{"formula": "Pd3S", "sg": "Cmcm, No. 63", "xc": "GGA-PBEsol", "volume [Å^3/atom]": 15.2}
{"formula": "YSc4N5", "sg": "C2/m", "xc": "GGA-PBEsol", "volume [Å^3/atom]": 11.8}